GGA-PBEsol gives W2MoSi6 (C222) (-2% biaxial strain in the (010) plane) an energy relative to the unstrained cell of 18.49 meV/atom and a mean in-plane stress, positive in tension of -11.36 GPa. MACE-MPA-0 (machine-learned potential) gives GaFe2O4 (Imma, No. 74) (+1.2% biaxial strain in the (001) plane) an energy relative to the unstrained cell of 1.290 meV/atom and a mean in-plane stress, positive in tension of 1.496 GPa. GFN1-xTB (tight binding) predicts that Ga2AlPAs2 (I-4m2) (+1% biaxial strain in the (001) plane) has an energy relative to the unstrained cell of 1.229 meV/atom and a mean in-plane stress, positive in tension of 0.852 GPa. PET-OMat-S (machine-learned potential) gives lead(II) zirconate (Cmcm, No. 63) (+2.4% uniaxial strain along [100]) an energy relative to the unstrained cell of 5.225 meV/atom and a uniaxial stress, positive in tension of 4.708 GPa. GGA-PBE gives SiGe (P3m1, No. 156) (+1.6% biaxial strain in the (0001) plane) an energy relative to the unstrained cell of 6.327 meV/atom and a mean in-plane stress, positive in tension of 2.808 GPa. LDA predicts that γ-gallium monoselenide (+3% biaxial strain in the (0001) plane) has an energy relative to the unstrained cell of 14.89 meV/atom and a mean in-plane stress, positive in tension of 3.199 GPa. LDA gives Ga2In2P3As (R3m, No. 160) (+1% uniaxial strain along [0001]) an energy relative to the unstrained cell of 0.915 meV/atom and a uniaxial stress, positive in tension of 1.281 GPa. GGA-PBEsol predicts that In5GaN6 (P3m1, No. 156) (-1.2% uniaxial strain along [0001]) has an energy relative to the unstrained cell of 1.379 meV/atom and a uniaxial stress, positive in tension of -2.338 GPa.